GGA-PBEsol predicts that Au1 In4 Ni7 (P6̄m2, hexagonal) (at 12 GPa) has a (V − V0)/V0 of -6.429 %.
GGA-PBE predicts that LiAlSn2P4 (I-4) (at 3 GPa) has a (V − V0)/V0 of -4.764 %.